formula  space group  system  theory  remark  maximum zone-center phonon frequency (no LO-TO splitting) [cm-1]
AgCuBrI  P3m1  -  DFT (PBEsol)  without LO-TO splitting  161
half-Heusler YNiBi  -  +2% equibiaxial strain in (001)  DFT (PBEsol)  without LO-TO splitting  181